Computed values

| compound | space group | observed | theory | ΔHf [eV per atom] |
|---|---|---|---|---|
| α-molybdenum tetrachloride | - | formation enthalpy -504.2 kJ/mol (monoclinic, 298 K) | r²SCAN+U+rVV10 | -1.03 |
| Mn5Co8Al3 | R-3m | - | r²SCAN | -0.30 |